DFT results

K4H2O2BrCl (Pm) by SevenNet-l3i5 (machine-learned potential) => lowest optical phonon at the zone centre (negative if imaginary) 47.24 cm⁻¹
Al₂GaBN₄ (I4̄2m) by PET-OMAD-S (machine-learned potential) => volume 9.4 Å³ per atom
AgRb₃I₂ (Immm) by HSE03 => calculated smallest direct gap 2.386 eV, hole mass (harmonic mean over directions) 1.635 m_e, shear modulus (Hill average) 4.46 GPa, Young's modulus (Hill average) 11.37 GPa, Poisson's ratio (Hill average) 0.276, longitudinal speed of sound in a polycrystal 2.088 km/s
ordered V₃Al₀.₅Ga₀.₅ (Pm3̄), on the lattice of V6AlSn by AM05 => net moment 0.22 μB per atom